missing C atom near the SiO2/4H-SiC(1-100) interface, 0.2 Å deep in the 4H-SiC at interface 2, bonded to 1 O atoms and 3 Si atoms by HSE06 (remark: one site in one model; the defect moves or rebonds away from this site) => net magnetic moment (spin only) in charge state -1 1 Bohr magnetons, minimum O-Si distance across the vacancy (q = -1) 1.70 Å, largest atomic Hirshfeld spin population, on Si, charge state -1 0.25 Bohr magnetons